We ran DFT (PBEsol) on Hf2Zr3C5 in R-3m ([1-100] axis strained uniaxially by -1%) and found that its average transverse strain is 0.215 %.

We ran DFT (PBEsol) on beta-tin nitride ([0001] axis strained uniaxially by -3%) and found that its average transverse strain is 0.823 %.

When Ga5AlP4As2 in P3m1 ([11-20] axis strained uniaxially by -0.8%) is calculated with DFT (PBE), the average transverse strain is 0.160 %.

When Na4LiBr5 in I4/mmm ([001] axis strained uniaxially by -1%) is calculated with DFT (PBE), the average transverse strain is 0.231 %.

When PbGeC2 in P-4m2 ([110] axis strained uniaxially by -1%) is calculated with DFT (PBEsol), the average transverse strain is 0.305 %.

We ran DFT (PBEsol) on calcite-type zinc carbonate ([0001] axis strained uniaxially by -3.6%) and found that its average transverse strain is 0.819 %.

When Pb2GaSbO6 in P4/mmm (+1.5% uniaxial strain along [110]) is calculated with DFT (PBEsol), the average transverse strain is -0.394 %.

We ran DFT (PBE) on Sc2In3GaN6 in P4mm ([001] axis strained uniaxially by +1.2%) and found that its average transverse strain is -0.341 %.

We ran DFT (PBE) on CdZn3S2Se2 in P3m1 ([1-100] axis strained uniaxially by -1.2%) and found that its average transverse strain is 0.360 %.

When Sr3CrN3 in P63/m ([1-100] axis strained uniaxially by +1%) is calculated with DFT (PBE), the average transverse strain is -0.155 %.

We ran r2SCAN meta-GGA on SnGe6C in P3m1 (+3% uniaxial strain along [0001]) and found that its average transverse strain is -0.368 %.

We ran DFT (PBEsol) on Na2PF in P3 ([0001] axis strained uniaxially by +0.75%) and found that its average transverse strain is -0.302 %.